Formula; Case; Theory; Remark; Bond dissociation energy (BDE) at 0 K [eV]
unimolecular decomposition of HfF2Cl2(g) to HfFCl2(g) and F(g); -; r²SCAN-D4//ωB97X-D3(BJ); not checked against measurements; 6.88
gas-phase dissociation Si(CH2tBu)(OMe)3 → Si(OMe)3 + CH2tBu; -; PBE0-D3(BJ)//ωB97X-D3(BJ); not checked against measurements; 3.85
gas-phase dissociation GaH2(SiMe3) → GaH(SiMe3) + H; -; CCSD(T)//ωB97X-D3(BJ); not checked against measurements; 3.32
the gas-phase dissociation RuO2F2 → RuOF2 + O; -; B2GP-PLYP-D3(BJ)//ωB97X-D3(BJ); not checked against measurements; 3.96
the gas-phase dissociation SnCl2Br → SnCl2 + Br; -; ωB97M-V//ωB97X-D3(BJ); not checked against measurements; 1.27
gas-phase dissociation ZrCl3(acac) → ZrCl3 + acac; acac: acetylacetonato; r²SCAN-D4//ωB97X-D3(BJ); not checked against measurements; 5.10
the gas-phase dissociation InHI → InI + H; -; ωB97M-V//ωB97X-D3(BJ); not checked against measurements; 0.91
gas-phase dissociation ZrCl3(NHtBu) → ZrCl2(NHtBu) + Cl; -; PBE0-D3(BJ)//ωB97X-D3(BJ); not checked against measurements; 4.98
W(C6H6)(CO)2 + CO dissociation channel of the isolated W(C6H6)(CO)3 molecule; -; B2GP-PLYP-D3(BJ)//ωB97X-D3(BJ); not checked against measurements; 2.72
gas-phase dissociation Y(vinyl)Cl2 → YCl2 + C2H3; -; CCSD(T)//ωB97X-D3(BJ); not checked against measurements; 3.53
gas-phase dissociation MoO2(OMe)2 → MoO(OMe)2 + O; -; r²SCAN-D4//ωB97X-D3(BJ); "not checked against measurements; a ground state's spin is unsure"; 7.05
the gas-phase dissociation IrCp(SMe2) → IrCp + Me2S; -; r²SCAN-D4//ωB97X-D3(BJ); "not checked against measurements; a ground state's spin is unsure"; 2.28